DFT results

crystal, symmetry, functional, remark, result
rhombohedral Ca2Pd3Ga intermetallic, R-3m, HSE06 hybrid DFT, without LO-TO splitting, highest-frequency Γ mode without LO–TO splitting 230 cm^-1
cubic Rb2LiInF6 (rubidium lithium indium fluoride), Fm-3m, DFT (PBEsol), -, average volume per atom 14.7 Å^3/atom
monoclinic Ba3Mg2CdO6 (barium magnesium cadmium oxide), C2, WC, doubtful, directional harmonic mean hole mass ⟨1/mh*⟩⁻¹ 3.285 m_0
rhombohedral ordered In0.2Al0.8P, R3m, HSE06 hybrid DFT, -, unit-cell parameter a 3.929 Å; unit-cell edge length c 48.21 Å; density ρ 2.918 g/cc; average nearest-neighbor distance ⟨dNN⟩ 2.381 Å; shortest center-to-vertex distance in the P coordination polyhedron 2.354 Å; maximum distance from P to its first-shell neighbors 2.548 Å
monoclinic MoW3S4O4, Pm, HLE17, -, directional harmonic mean hole mass ⟨1/mh*⟩⁻¹ 0.691 m_0
monoclinic MgCa2AsClI2, Pm, r2SCAN meta-GGA, -, density ρ 3.008 g/cc; average nearest-neighbor distance ⟨dNN⟩ 2.715 Å; unit-cell parameter a 7.184 Å; lattice constant b 4.531 Å; unit-cell edge length c 8.256 Å; angle β between the conventional lattice vectors a and c 105.7 deg
rhombohedral MgHg6S2Se5, R3m, DFT (PBEsol), -, E_form -0.34 eV atom⁻¹
TiNbPd2, P4/mmm, MACE-MPA-0 (machine-learned potential), -, lowest zone-centre optic mode frequency (negative when imaginary) 112.2 cm^-1
K2Sn2TeSe5, P1, mBJ, -, directional harmonic mean hole mass ⟨1/mh*⟩⁻¹ 1.967 m_0
tetragonal BaSr3Hf4O12 (barium strontium hafnium oxide), P4/mmm, DFT (PBEsol), -, Hill-averaged shear modulus GH 105.9 GPa; aggregate Young's modulus Y (VRH) 264.4 GPa; single-crystal elastic constant C11 368.9 GPa; single-crystal elastic constant C12 79.33 GPa; single-crystal elastic constant C13 78.31 GPa
tetragonal Cu2ZnBr4 (copper zinc bromide), I-42m, MACE-MPA-0+D3(BJ) (machine-learned potential), without LO-TO splitting, highest-frequency Γ mode without LO–TO splitting 201 cm^-1
monoclinic KO3 (potassium oxide), P21, HSE12, "doubtful: differences from other cells or methods may come from unequal k-meshes, smearings or other settings", lowest zone-centre optic mode frequency (negative when imaginary) -941.2 cm^-1